{"formula": "4H-silicon carbide", "sg": "No. 186", "case": "interstitial O neighboring interstitial H, 4H polytype, charge 0, spin 1/2, about C1 symmetry, nucleus: Si with 3 C at 1.83 to 1.89 Å and 1 O at 1.87 Å, with the most spin", "xc": "PBEsol on HSE06 geometries", "remark": "this charge is never the stable one; the isotropic part lacks core polarization", "²⁹Si isotropic hf coupling (A_xx + A_yy + A_zz)/3 [MHz]": -30.6, "anisotropic HF interaction constant b for ²⁹Si (defined by A∥ = a + 2b) [MHz]": -20.4}
{"formula": "beta-silicon nitride", "case": "interstitial C, charge +3, spin 1/2, about Cs symmetry, nucleus: Si with 4 N at 1.67 to 1.89 Å and 1 C at 2.18 Å, 2.18 Å from the atom with the most spin, mean of 2 alike", "xc": "hybrid DFT (HSE06)", "remark": "the isotropic part lacks core polarization", "²⁹Si isotropic hf coupling (A_xx + A_yy + A_zz)/3 [MHz]": -10.8, "anisotropic HF interaction constant b for ²⁹Si (defined by A∥ = a + 2b) [MHz]": -0.59}
{"formula": "Si (silicon)", "case": "interstitial Ru, charge -1, spin 1/2, about D2d symmetry, nucleus: Si with 4 Si at 2.36 Å, 6.09 Å from the atom with the most spin, mean of 8 alike", "xc": "DD-PBE0 on HSE06 geometries", "remark": "the isotropic part lacks core polarization", "²⁹Si isotropic hf coupling (A_xx + A_yy + A_zz)/3 [MHz]": 3.17, "anisotropic HF interaction constant b for ²⁹Si (defined by A∥ = a + 2b) [MHz]": -0.36}
{"formula": "low quartz (silica)", "case": "interstitial F neighboring an As atom occupying a Si lattice site, charge -1, spin 1/2, about C1 symmetry, nucleus: Si with 4 O at 1.59 to 1.63 Å, 3.04 Å from the atom with the most spin", "xc": "PBEsol on HSE06 geometries", "remark": "this charge is never the stable one; the isotropic part lacks core polarization", "²⁹Si isotropic hf coupling (A_xx + A_yy + A_zz)/3 [MHz]": 6.87, "anisotropic HF interaction constant b for ²⁹Si (defined by A∥ = a + 2b) [MHz]": 0.65}